Simulation summary

1. Ni1 Rh2 in P-3m1, #164: PBEsol bulk modulus K 267 GPa
2. Cd2 Pt1 Zn1 in P4/mmm, #123, -2% [001] uniaxial strain: PBEsol computed E_gap 0.00 eV